At the rev-vdW-DF2 level, the reaction SiCl2CH3* → SiClCH3* + Cl* on W(110) (remark: not checked against measurements) shows a reaction energy (each species adsorbed separately) of -0.43 eV. At the r²SCAN+rVV10//rev-vdW-DF2 level, the reaction CHCCHC* → 2 CHC* on Ru(0001) precovered with 3.9 O per nm² (1.02 nm² cell) (remark: not checked against measurements) shows a reaction energy (each species adsorbed separately) of 0.45 eV. According to rev-vdW-DF2, the reaction Al(Me-amd)Cl2* → AlCl2* + Me-amd* on Al/Rh-terminated RhAl(110) (Me-amd: N,N'-dimethylacetamidinate) (remark: this method puts whole depositions too far uphill) has a reaction energy (each species adsorbed separately) of 0.20 eV. At the rev-vdW-DF2 level, Ti(NH₃)Br₂(a) → TiBr₂(a) + NH₃(a), TiN(100), N/Ti termination (remark: this method puts whole depositions too far uphill) shows a reaction energy (each species adsorbed separately) of 0.04 eV. According to HSE06-D3(BJ)//r²SCAN+rVV10, the reaction N-H* + HfCl4 → N-HfCl3* + HCl at a full inhibitor layer of butanoic acid (bound by nPrCOOH + NH2* → C4H7O2* + NH3; 4.3 per nm²) on amorphous Si₃N₄ with surface densities of 4.3 NH₂ and 4.3 NH per nm² (1.16 nm² cell) (remark: not checked against measurements; its edge-sharing tetrahedra may be unusually reactive; one patch of a glass that a learned potential made; the slab has a lower form) has a reaction energy (from the separated reactants to the separated products) of -0.27 eV. According to HSE06-D3(BJ)//r²SCAN+rVV10, the ligand transfer F* + Al(CH3)3 → CH3* + AlF(CH3)2, which hands CH3 to a top Ca atom (originally bonded to 7 F) on CaF₂ surface with (111) orientation (1.52 nm² cell) (remark: not checked against measurements; the ligand ends on another atom) has a reaction energy (from the separated reactants to the separated products) of 1.04 eV. According to RPBE//rev-vdW-DF2, the reaction IrO(cod)* → Ir(cod)* + O* on Ir(111) (cod: 1,5-cyclooctadiene) (remark: this method puts whole depositions too far uphill) has a reaction energy (each species adsorbed separately) of -0.35 eV. According to optB88-vdW//r²SCAN+rVV10, the reaction Ru(EtCp)(NC4H4) → C11H12NRu* + H* (by C-H scission; Ru(EtCp)(NC4H4) = (ethylcyclopentadienyl)(pyrrolyl)ruthenium) on bare Cu(111) surface (0.88 nm² cell) (remark: not checked against measurements) has a reaction energy (from the separated reactants to the adsorbed products, with the surface annealed) of -0.88 eV. According to ωB97M-V//r²SCAN+rVV10, the etch step (*Si)2SiF2 + H2O2(g) → (*Si)SiF2(OH) + *Si(OH) (H2O2 breaking the Si-Si back bond; once the site has reacted with 1 HF) on Si(100)-(2×1), with one H on each dimer atom (1.18 nm² cell) (remark: not checked against measurements) has a reaction energy (from the separated reactants to the product) of -5.03 eV and a reaction energy (from the separated reactants to the product, at the best site found) of -5.26 eV. At the HSE06-D3(BJ)//r²SCAN+rVV10 level, the reaction Hf(NMe2)4 → Hf(NMe2)3* + NMe2* (Hf(NMe2)4 = tetrakis(dimethylamido)hafnium) on amorphous HfO₂ film surface with an areal OH density of 6.7/nm² (1.19 nm² cell) (remark: not checked against measurements; one patch of a glass that a learned potential made) shows a reaction energy (from the separated reactants to the adsorbed products) of -1.33 eV. According to r²SCAN+rVV10//rev-vdW-DF2, the step in which adsorbed CH₂CCHCH and adsorbed O react to give adsorbed CHCHCCH and adsorbed OH on Rh(111) (remark: not checked against measurements; the slab's lower magnetic state isn't used) has a reaction energy (each species adsorbed separately) of 0.20 eV. At the optB88-vdW//rev-vdW-DF2 level, the reaction Si2* → 2 Si* on Al/Ni-terminated NiAl(110) (remark: not checked against measurements) shows a reaction energy (each species adsorbed separately) of 0.21 eV. According to r²SCAN on r²SCAN+rVV10 geometries, the reaction Si-O + H2O → Si-OH + H-O of one molecule with one Si-O bond in methyl-terminated OSG (SiCOH) with Me/Si ≈ 0.67 (Si₂₇C₁₈O₄₅H₅₄ cell) (lowest found in a search over such bonds) (remark: the same calculation in r2SCAN+rVV10 missed its lab check on reaction energies; the glass is a bond-switching model) has a reaction energy (from the free gas and the empty glass, negative if favourable) of -0.33 eV. According to rev-vdW-DF2//r²SCAN+rVV10, the reaction MoCl5 → MoCl4* + Cl* at a full inhibitor layer of 3-hexyne (bound by hexyne + H* → C6H11*; 2.7 per nm²), less one molecule per cell, on amorphous MoO₃ surface bearing 4.1 OH groups per square nanometer, a model of the native oxide on Mo metal (1.46 nm² cell) (remark: not checked against measurements; a product has no bond to the surface, and might desorb; one patch of a glass that a learned potential made) has a reaction energy (from the separated reactants to the adsorbed products) of -1.45 eV. At the rev-vdW-DF2//r²SCAN+rVV10 level, the reaction O-H* + Ru(acac)3 → O-Ru(acac)2* + Hacac (Ru(acac)3 = tris(acetylacetonato)ruthenium) on amorphous Ta₂O₅ film surface with an areal OH density of 4.7/nm² (1.27 nm² cell) (remark: not checked against measurements; one patch of a glass that a learned potential made; the slab has a lower form) shows a reaction energy (from the separated reactants to the adsorbed products) of -1.28 eV, a reaction energy (from the separated reactants to the separated products) of 0.29 eV and a desorption energy of the gaseous product of 1.58 eV. At the RPBE//rev-vdW-DF2 level, the reaction C2H2* → 2 CH* on Si/Ti-terminated Ti5Si3(0001) (remark: not checked against measurements; its magnetic state may differ from rev-vdW-DF2's; the program warned about an electronic state) shows a reaction energy (each species adsorbed separately) of 0.48 eV.